With rev-vdW-DF2//r²SCAN+rVV10, we obtain for the reaction GeH4(g) → GeH3* + H* (dissociative adsorption) at two top atoms that surface each other across a trough (bare Si and bare Si) on otherwise H-covered Si(110) (1.25 nm² cell) (remark: r2SCAN+rVV10 missed its lab check on barriers; a barrierless path may exist; the saddle may be that of another motion) an activation barrier (from the adsorbed state) of 0.01 eV, a transition-state energy (relative to the separated reactants) of -0.27 eV, a reverse barrier of 2.20 eV and an overall barrier (largest rise from any state to a later one) of 0.01 eV.
With HSE06-D3(BJ)//r²SCAN+rVV10, we obtain for the etch step (*N)SiF3 + H2(g) → *NH + SiHF3(g) (H2 breaking the last Si-N back bond; once the site has reacted with 2 HF; the site also has a dative bond) on NH2/NH-terminated β-Si3N4(0001) (6.0 NH2/nm², 6.0 NH/nm²) (1.50 nm² supercell) (remark: r2SCAN+rVV10 missed its lab check on barriers; the reference surface relaxed to a lower form) an activation barrier (from the adsorbed state) of 1.87 eV, a transition-state energy (relative to the separated reactants) of 1.78 eV and a reverse barrier (from the adsorbed products) of 1.68 eV.
With HSE06-D3(BJ)//r²SCAN+rVV10, we obtain for the etch step (*O)Si(CH3)3 + HF(g) + NH3(g) → (*O)SiF(CH3)2 + CH4(g) + NH3(g) (HF replacing CH3, with NH3 as the proton's relay) on trimethylsilylated α-cristobalite SiO2(101) with 2.4 OSiMe3 and 2.4 OH per nm² (surface unit cell of 1.63 nm²) (remark: r2SCAN+rVV10 missed its lab check on barriers; a higher saddle may lie on the way) an activation barrier (from the adsorbed state) of 2.25 eV, a transition-state energy (relative to the separated reactants) of 0.83 eV and a reverse barrier (from the adsorbed products) of 3.20 eV.
Calculations on the reaction SiMe2(nBu)(NMe2) → C8H20NSi* + H* (by C-H scission, on the surface's metal atoms; SiMe2(nBu)(NMe2) = butyl(dimethylamino)dimethylsilane) on pristine TiN(100) (1.16 nm² surface unit cell) with rev-vdW-DF2//r²SCAN+rVV10 (remark: r2SCAN+rVV10 missed its lab check on barriers; crowded by its periodic images) yield an activation barrier (from the adsorbed state) of 1.53 eV and a transition-state energy (relative to the separated reactants) of 0.29 eV.
Calculations on the etch step F2(g) → F (on a further Si) + F (on its neighbour Ge and a further Si), with the surface's Ge-Si parted (the first reaction of F2 near the Ge-Ge back bond of (*Ge)2GeF2; once the site has reacted with 1 F2) on 2×1-reconstructed Si0.5Ge0.5(100) surface, one F per dimer atom (surface unit cell of 1.22 nm²) with r²SCAN+rVV10 (remark: this method missed its lab check on barriers; another bond may react more easily; one random arrangement of the alloy; the saddle may be that of another motion) yield an activation barrier (from the adsorbed state) of 0.02 eV, a transition-state energy (relative to the separated reactants) of -0.19 eV, a reverse barrier of 5.70 eV and an overall barrier (largest rise from any state to a later one) of 0.02 eV.
Calculations on the reaction [C4H10O3P]* + Mo(PhEt)2 → [C4H10O3P]Mo(PhEt)* + PhEt (Mo(PhEt)2 = bis(ethylbenzene)molybdenum) at a full inhibitor layer of butylphosphonic acid (bound by BuPO3H2 + OH* → PC4H10O3* + H2O; 5.4 per nm²) on a-Al2O3 with a surface OH coverage of 7.2 per nm² (1.11 nm² surface unit cell) with optB88-vdW//r²SCAN+rVV10 (remark: not checked against measurements; crowded by its periodic images; from a constrained structure, not a true saddle; one patch of a glass that a learned potential made; the constraint may raise the top; the reference layer relaxed to a lower form; the slab has a lower form) yield an activation barrier (from the adsorbed state) of 3.97 eV.